Relaxed structures from a DFT study of CH3CH2OH adsorbed on Ru(0001) precovered with 1.3 hfac per nm²

They can include metastable forms and reference structures, such as a clean host or a free molecule. Learned potentials proposed many of the starting structures, and made any amorphous part.

A slab (C12F12H8O5Ru100), relaxed in rev-vdW-DF2 with the first 50 atoms held:
137
Lattice="13.5531 0 0 -6.7765 11.7373 0 0 0 25" pbc="T T F"
Ru 0 1.565 6
Ru 2.711 1.565 6
Ru 5.421 1.565 6
Ru 8.132 1.565 6
Ru 10.842 1.565 6
Ru -1.355 3.912 6
Ru 1.355 3.912 6
Ru 4.066 3.912 6
Ru 6.777 3.912 6
Ru 9.487 3.912 6
Ru -2.711 6.26 6
Ru 0 6.26 6
Ru 2.711 6.26 6
Ru 5.421 6.26 6
Ru 8.132 6.26 6
Ru -4.066 8.607 6
Ru -1.355 8.607 6
Ru 1.355 8.607 6
Ru 4.066 8.607 6
Ru 6.776 8.607 6
Ru -5.421 10.955 6
Ru -2.711 10.955 6
Ru 0 10.955 6
Ru 2.711 10.955 6
Ru 5.421 10.955 6
Ru 1.355 0.782 8.138
Ru 4.066 0.782 8.138
Ru 6.777 0.782 8.138
Ru 9.487 0.782 8.138
Ru 12.198 0.782 8.138
Ru 0 3.13 8.138
Ru 2.711 3.13 8.138
Ru 5.421 3.13 8.138
Ru 8.132 3.13 8.138
Ru 10.843 3.13 8.138
Ru -1.355 5.477 8.138
Ru 1.355 5.477 8.138
Ru 4.066 5.477 8.138
Ru 6.777 5.477 8.138
Ru 9.487 5.477 8.138
Ru -2.711 7.825 8.138
Ru 0 7.825 8.138
Ru 2.711 7.825 8.138
Ru 5.421 7.825 8.138
Ru 8.132 7.825 8.138
Ru -4.066 10.172 8.138
Ru -1.355 10.172 8.138
Ru 1.355 10.172 8.138
Ru 4.066 10.172 8.138
Ru 6.777 10.172 8.138
Ru 5.429 6.254 10.243
Ru -1.355 8.626 10.236
Ru -0.003 1.568 10.282
Ru 2.697 1.558 10.288
Ru 5.419 1.572 10.281
Ru 8.129 1.566 10.276
Ru 10.841 1.571 10.282
Ru -1.356 3.904 10.276
Ru 1.348 3.92 10.28
Ru 4.058 3.913 10.265
Ru 6.778 3.906 10.266
Ru 9.489 3.914 10.281
Ru -2.708 6.241 10.254
Ru -0.001 6.254 10.288
Ru 2.711 6.268 10.272
Ru 8.141 6.261 10.263
Ru -4.084 8.618 10.253
Ru 1.364 8.611 10.292
Ru 4.06 8.599 10.266
Ru 6.765 8.626 10.28
Ru -5.411 10.954 10.305
Ru -2.728 10.957 10.269
Ru 0.003 10.972 10.274
Ru 2.717 10.956 10.292
Ru 5.414 10.964 10.287
Ru 1.321 0.801 12.345
Ru 4.045 0.829 12.33
Ru 6.785 0.836 12.327
Ru 9.503 0.815 12.33
Ru 12.185 0.789 12.34
Ru -0.002 3.133 12.34
Ru 2.699 3.114 12.328
Ru 5.433 3.138 12.33
Ru 8.124 3.127 12.336
Ru 10.836 3.128 12.34
Ru 6.771 5.433 12.307
Ru -1.342 5.456 12.333
Ru -2.691 7.792 12.291
Ru -0.052 7.817 12.302
Ru 8.127 7.763 12.335
Ru -1.388 10.191 12.312
Ru 6.775 10.193 12.34
Ru 4.108 5.433 12.391
Ru 1.337 5.504 12.373
Ru 9.465 5.524 12.388
Ru 5.467 7.806 12.38
Ru 2.654 7.859 12.446
Ru 1.309 10.216 12.369
Ru 4.045 10.161 12.364
Ru -4.062 10.177 12.521
O 2.169 6.506 14.086
O 9.034 6.887 14.078
O 3.587 8.951 14.085
C 3.401 5.909 14.339
C -3.398 7.739 14.285
C 4.717 8.18 14.338
O -1.662 10.249 14.326
C 4.604 6.729 14.439
C -3.858 9.147 14.496
O 1.022 10.127 14.535
C -3.005 10.297 14.51
H 0.051 10.093 14.739
F 3.935 0.896 14.985
H 7.332 1.044 14.978
H 5.433 6.249 14.962
H -4.808 9.248 15.035
F 6.064 10.057 15.038
H 2.619 11.313 15.035
F 2.394 3.848 15.069
F -2.226 5.84 15.168
C 3.291 4.819 15.403
C -2.536 7.148 15.399
C 5.588 8.826 15.411
C -3.384 11.448 15.43
C 1.676 11 15.507
F 4.478 4.205 15.629
F -1.364 7.808 15.566
F -4.712 11.636 15.562
F 6.663 8.07 15.729
C 7.576 0.439 15.873
H 6.635 0.115 16.341
H 1.921 10.377 16.382
F 4.878 9.03 16.547
H 8.106 1.096 16.579
F 2.872 5.339 16.581
F -3.187 7.185 16.593
F -2.873 11.251 16.671

A slab (C12F12H8O5Ru100), relaxed in rev-vdW-DF2 with the first 50 atoms held:
137
Lattice="13.5531 0 0 -6.7765 11.7373 0 0 0 25" pbc="T T F"
Ru 0 1.565 6
Ru 2.711 1.565 6
Ru 5.421 1.565 6
Ru 8.132 1.565 6
Ru 10.842 1.565 6
Ru -1.355 3.912 6
Ru 1.355 3.912 6
Ru 4.066 3.912 6
Ru 6.777 3.912 6
Ru 9.487 3.912 6
Ru -2.711 6.26 6
Ru 0 6.26 6
Ru 2.711 6.26 6
Ru 5.421 6.26 6
Ru 8.132 6.26 6
Ru -4.066 8.607 6
Ru -1.355 8.607 6
Ru 1.355 8.607 6
Ru 4.066 8.607 6
Ru 6.776 8.607 6
Ru -5.421 10.955 6
Ru -2.711 10.955 6
Ru 0 10.955 6
Ru 2.711 10.955 6
Ru 5.421 10.955 6
Ru 1.355 0.782 8.138
Ru 4.066 0.782 8.138
Ru 6.777 0.782 8.138
Ru 9.487 0.782 8.138
Ru 12.198 0.782 8.138
Ru 0 3.13 8.138
Ru 2.711 3.13 8.138
Ru 5.421 3.13 8.138
Ru 8.132 3.13 8.138
Ru 10.843 3.13 8.138
Ru -1.355 5.477 8.138
Ru 1.355 5.477 8.138
Ru 4.066 5.477 8.138
Ru 6.777 5.477 8.138
Ru 9.487 5.477 8.138
Ru -2.711 7.825 8.138
Ru 0 7.825 8.138
Ru 2.711 7.825 8.138
Ru 5.421 7.825 8.138
Ru 8.132 7.825 8.138
Ru -4.066 10.172 8.138
Ru -1.355 10.172 8.138
Ru 1.355 10.172 8.138
Ru 4.066 10.172 8.138
Ru 6.777 10.172 8.138
Ru 5.431 6.25 10.245
Ru -0.002 1.563 10.283
Ru 2.704 1.563 10.28
Ru 5.418 1.571 10.272
Ru 8.132 1.56 10.271
Ru 10.838 1.57 10.284
Ru -1.353 3.892 10.255
Ru 1.347 3.918 10.282
Ru 4.06 3.91 10.271
Ru 6.773 3.909 10.262
Ru 9.492 3.91 10.266
Ru -2.724 6.269 10.25
Ru 0.012 6.268 10.253
Ru 2.72 6.265 10.276
Ru 8.129 6.274 10.264
Ru -4.062 8.601 10.286
Ru -1.373 8.605 10.271
Ru 1.364 8.618 10.299
Ru 4.066 8.602 10.266
Ru 6.778 8.617 10.272
Ru -5.418 10.964 10.287
Ru -2.727 10.958 10.278
Ru -0.009 10.964 10.281
Ru 2.716 10.961 10.294
Ru 5.414 10.964 10.284
Ru 1.346 0.784 12.345
Ru 4.053 0.804 12.328
Ru 6.755 0.816 12.329
Ru 9.489 0.81 12.336
Ru 12.186 0.783 12.334
Ru 0.018 3.124 12.34
Ru 2.7 3.106 12.334
Ru 5.429 3.125 12.334
Ru 8.092 3.105 12.323
Ru 9.466 5.418 12.342
Ru -1.344 5.453 12.29
Ru 6.805 5.45 12.314
Ru -0.054 7.839 12.331
Ru 8.125 7.821 12.33
Ru -4.095 10.185 12.336
Ru -1.408 10.223 12.321
Ru 6.794 10.196 12.334
Ru 10.808 3.174 12.396
Ru 4.118 5.433 12.392
Ru 1.367 5.513 12.354
Ru 2.668 7.847 12.44
Ru 5.5 7.801 12.378
Ru 1.319 10.233 12.356
Ru 4.055 10.165 12.365
Ru -2.728 7.829 12.514
O 10.398 4.537 14.067
O 2.182 6.512 14.081
O 3.622 8.928 14.075
C -2.048 5.405 14.288
C 3.404 5.905 14.342
C 4.75 8.154 14.327
C 4.618 6.704 14.435
O -0.404 8.005 14.356
C -2.548 6.797 14.495
C -1.753 7.987 14.521
O 1.113 10.127 14.466
H 0.573 9.328 14.738
H 5.441 6.214 14.96
H -3.516 6.861 15.008
F -1.781 10.331 14.998
F -0.73 3.573 15.114
F 2.383 3.847 15.063
F 6.015 10.055 15.086
H 2.69 11.263 15.106
H 7.349 0.891 15.313
C -1.202 4.824 15.418
C 3.282 4.814 15.404
C 5.631 8.785 15.401
C -2.22 9.104 15.444
C 1.771 10.843 15.545
F 4.466 4.194 15.633
F 6.758 8.068 15.628
F -3.557 9.184 15.585
F -0.143 5.592 15.722
C 7.656 0.191 16.109
H 2.066 10.101 16.302
F -1.942 4.682 16.552
F 2.862 5.335 16.579
F 4.961 8.872 16.579
H -0.022 11.512 16.578
F -1.684 8.951 16.681
H 8.212 0.764 16.866

A slab (C12F12H8O5Ru100), relaxed in rev-vdW-DF2 with the first 50 atoms held:
137
Lattice="13.5531 0 0 -6.7765 11.7373 0 0 0 25" pbc="T T F"
Ru 0 1.565 6
Ru 2.711 1.565 6
Ru 5.421 1.565 6
Ru 8.132 1.565 6
Ru 10.842 1.565 6
Ru -1.355 3.912 6
Ru 1.355 3.912 6
Ru 4.066 3.912 6
Ru 6.777 3.912 6
Ru 9.487 3.912 6
Ru -2.711 6.26 6
Ru 0 6.26 6
Ru 2.711 6.26 6
Ru 5.421 6.26 6
Ru 8.132 6.26 6
Ru -4.066 8.607 6
Ru -1.355 8.607 6
Ru 1.355 8.607 6
Ru 4.066 8.607 6
Ru 6.776 8.607 6
Ru -5.421 10.955 6
Ru -2.711 10.955 6
Ru 0 10.955 6
Ru 2.711 10.955 6
Ru 5.421 10.955 6
Ru 1.355 0.782 8.138
Ru 4.066 0.782 8.138
Ru 6.777 0.782 8.138
Ru 9.487 0.782 8.138
Ru 12.198 0.782 8.138
Ru 0 3.13 8.138
Ru 2.711 3.13 8.138
Ru 5.421 3.13 8.138
Ru 8.132 3.13 8.138
Ru 10.843 3.13 8.138
Ru -1.355 5.477 8.138
Ru 1.355 5.477 8.138
Ru 4.066 5.477 8.138
Ru 6.777 5.477 8.138
Ru 9.487 5.477 8.138
Ru -2.711 7.825 8.138
Ru 0 7.825 8.138
Ru 2.711 7.825 8.138
Ru 5.421 7.825 8.138
Ru 8.132 7.825 8.138
Ru -4.066 10.172 8.138
Ru -1.355 10.172 8.138
Ru 1.355 10.172 8.138
Ru 4.066 10.172 8.138
Ru 6.777 10.172 8.138
Ru 0.005 6.273 10.248
Ru 4.046 8.614 10.242
Ru 0.004 1.56 10.274
Ru 2.71 1.569 10.279
Ru 5.419 1.568 10.274
Ru 8.132 1.561 10.27
Ru 10.845 1.566 10.284
Ru -1.346 3.892 10.253
Ru 1.355 3.92 10.281
Ru 4.063 3.923 10.283
Ru 6.769 3.912 10.272
Ru 9.487 3.911 10.267
Ru -2.72 6.268 10.25
Ru 2.702 6.276 10.252
Ru 5.423 6.255 10.26
Ru 8.126 6.276 10.273
Ru -4.061 8.604 10.3
Ru -1.363 8.601 10.272
Ru 1.347 8.626 10.289
Ru 6.767 8.612 10.284
Ru -5.42 10.959 10.286
Ru -2.727 10.96 10.288
Ru 0 10.96 10.291
Ru 2.709 10.967 10.283
Ru 5.419 10.958 10.282
Ru 1.359 0.78 12.343
Ru 4.064 0.803 12.326
Ru 6.776 0.802 12.332
Ru 9.499 0.794 12.336
Ru 12.2 0.784 12.335
Ru 0.029 3.115 12.335
Ru 2.679 3.124 12.342
Ru 8.14 3.077 12.316
Ru -1.325 5.442 12.302
Ru 9.515 5.403 12.318
Ru 1.36 5.469 12.323
Ru 2.701 7.822 12.306
Ru -4.089 10.188 12.337
Ru -1.396 10.217 12.322
Ru 4.088 10.19 12.319
Ru 6.769 10.208 12.343
Ru 5.445 3.156 12.368
Ru 10.824 3.162 12.389
Ru 6.841 5.433 12.431
Ru 4.035 5.489 12.396
Ru -0.013 7.814 12.352
Ru 8.092 7.793 12.355
Ru 5.402 7.855 12.379
Ru 1.368 10.201 12.372
Ru -2.703 7.825 12.497
O 5.872 4.354 14.118
O 10.382 4.544 14.069
O 7.283 6.835 14.12
C -2.064 5.411 14.29
C 4.752 5.125 14.378
C 6.043 7.406 14.366
O -0.394 7.988 14.374
C 4.852 6.572 14.463
C -2.56 6.809 14.479
C -1.747 7.989 14.511
O 1.442 9.853 14.501
H 0.69 9.245 14.767
H -3.538 6.886 14.974
H 4.009 7.051 14.967
F -1.707 10.33 14.97
H 7.414 0.66 15.072
F 3.437 3.225 15.056
F 7.016 9.493 15.067
F -0.839 3.555 15.192
H 2.855 11.164 15.151
C 3.842 4.479 15.418
C -1.223 4.843 15.431
C 6.128 8.515 15.409
C -2.208 9.12 15.414
F -3.543 9.252 15.509
F 2.728 5.21 15.646
F 4.928 9.119 15.615
C 1.929 10.728 15.557
F -0.106 5.561 15.662
C 7.716 0.064 15.952
H 2.197 10.083 16.41
H 0.039 11.382 16.418
F 4.49 4.341 16.6
F -1.935 4.82 16.592
F 6.542 8.025 16.602
H 8.192 0.75 16.669
F -1.718 8.964 16.669

A slab (C12F12H8O5Ru100), relaxed in rev-vdW-DF2 with the first 50 atoms held:
137
Lattice="13.5531 0 0 -6.7765 11.7373 0 0 0 25" pbc="T T F"
Ru 0 1.565 6
Ru 2.711 1.565 6
Ru 5.421 1.565 6
Ru 8.132 1.565 6
Ru 10.842 1.565 6
Ru -1.355 3.912 6
Ru 1.355 3.912 6
Ru 4.066 3.912 6
Ru 6.777 3.912 6
Ru 9.487 3.912 6
Ru -2.711 6.26 6
Ru 0 6.26 6
Ru 2.711 6.26 6
Ru 5.421 6.26 6
Ru 8.132 6.26 6
Ru -4.066 8.607 6
Ru -1.355 8.607 6
Ru 1.355 8.607 6
Ru 4.066 8.607 6
Ru 6.776 8.607 6
Ru -5.421 10.955 6
Ru -2.711 10.955 6
Ru 0 10.955 6
Ru 2.711 10.955 6
Ru 5.421 10.955 6
Ru 1.355 0.782 8.138
Ru 4.066 0.782 8.138
Ru 6.777 0.782 8.138
Ru 9.487 0.782 8.138
Ru 12.198 0.782 8.138
Ru 0 3.13 8.138
Ru 2.711 3.13 8.138
Ru 5.421 3.13 8.138
Ru 8.132 3.13 8.138
Ru 10.843 3.13 8.138
Ru -1.355 5.477 8.138
Ru 1.355 5.477 8.138
Ru 4.066 5.477 8.138
Ru 6.777 5.477 8.138
Ru 9.487 5.477 8.138
Ru -2.711 7.825 8.138
Ru 0 7.825 8.138
Ru 2.711 7.825 8.138
Ru 5.421 7.825 8.138
Ru 8.132 7.825 8.138
Ru -4.066 10.172 8.138
Ru -1.355 10.172 8.138
Ru 1.355 10.172 8.138
Ru 4.066 10.172 8.138
Ru 6.777 10.172 8.138
Ru 5.411 1.563 10.246
Ru 10.842 1.545 10.286
Ru -0.001 1.558 10.269
Ru 2.707 1.567 10.266
Ru 8.13 1.57 10.263
Ru -1.344 3.916 10.285
Ru 1.369 3.915 10.288
Ru 4.068 3.916 10.271
Ru 6.774 3.911 10.271
Ru 9.486 3.916 10.296
Ru -2.7 6.266 10.261
Ru 0.003 6.263 10.276
Ru 2.708 6.258 10.288
Ru 5.425 6.261 10.28
Ru 8.124 6.258 10.284
Ru -4.073 8.607 10.266
Ru -1.344 8.621 10.253
Ru 1.361 8.599 10.285
Ru 4.076 8.609 10.285
Ru 6.769 8.61 10.282
Ru -5.421 10.949 10.272
Ru 5.428 10.949 10.276
Ru -2.716 10.953 10.262
Ru 0.012 10.955 10.262
Ru 2.715 10.954 10.283
Ru 12.226 0.742 12.331
Ru 1.357 0.775 12.334
Ru 4.03 0.764 12.318
Ru 0.039 3.064 12.316
Ru 2.712 3.108 12.337
Ru 4.036 5.486 12.334
Ru 9.566 5.518 12.336
Ru 2.754 7.848 12.337
Ru 5.432 7.813 12.338
Ru 8.112 7.844 12.333
Ru 1.364 10.149 12.333
Ru -4.064 10.181 12.329
Ru -1.364 10.211 12.319
Ru 4.07 10.171 12.337
Ru 6.783 10.17 12.342
Ru 6.738 0.741 12.377
Ru 9.475 0.789 12.352
Ru 5.367 3.121 12.402
Ru 10.902 3.077 12.353
Ru 8.167 3.154 12.407
Ru -1.34 5.427 12.425
Ru 1.354 5.447 12.368
Ru 6.818 5.465 12.36
Ru -2.72 7.903 12.359
Ru 0.026 7.881 12.43
O 8.635 1.823 14.096
O 7.283 4.285 14.091
O 0.052 5.604 14.072
O -2.744 5.728 14.076
C 7.386 1.242 14.336
C 6.138 3.544 14.348
C -2.615 7.092 14.316
C 6.202 2.094 14.434
C -0.001 6.963 14.37
C -1.273 7.662 14.448
O 10.83 3.076 14.5
H 10.005 2.586 14.764
H 5.364 1.631 14.959
F 4.869 5.468 15.049
H -1.235 8.612 14.986
H -0.791 3.416 15.064
F 2.287 7.035 15.123
F 8.657 7.272 15.054
F 1.722 11.055 15.204
H 12.206 1.731 15.323
C 7.499 0.202 15.44
C 11.923 2.796 15.415
C 5.255 4.208 15.402
C -3.603 7.556 15.383
C 0.997 7.293 15.476
F 4.126 3.498 15.645
F -3.525 8.888 15.609
F -0.427 11.242 15.615
F 0.934 8.585 15.857
F 7.788 0.799 16.631
F 5.922 4.326 16.575
F 0.739 6.531 16.571
F -3.365 6.93 16.564
C 11.516 3.165 16.824
H -2.308 4.228 16.881
H 10.66 2.56 17.162
H -1.199 2.977 17.511
